Calculated properties

We ran DFT-r2SCAN on Zr₂CoNi [P2₁/m] ((001)-plane biaxial strain: +1%) (remark: without LO-TO splitting) and found that its highest phonon wavenumber at q = 0 (without LO–TO splitting) is 216 cm-1.
We ran DFT-r2SCAN on BeAl₂Te₃Se [P1] and found that its formation energy from the elements is -0.6 eV/atom.